Computed values

crystal, system, functional, remark, peak cross-section of the O K-edge absorption (1st of 4 peaks) [Mb], peak cross-section of the O K-edge absorption (2nd of 4 peaks) [Mb], peak cross-section of the O K-edge absorption (3rd of 4 peaks) [Mb], peak cross-section of the O K-edge absorption (4th of 4 peaks) [Mb]
low-density a-InGaZnO₄ (ρ = 5.53 g/cm³), "O atom (neighbours Ga at 1.91 Å (which has 5 O), Zn at 2.01 Å (4 O), Zn at 2.03 Å (4 O), Zn at 2.19 Å (5 O)), defect-free, quenched sample 5, 1 eV broadening, energy scale calibrated to ZnO's measured peak", r2SCAN with a full core hole, not checked against measurements; a learned potential made the glass, 1.15, 0.96, 0.53, 0.40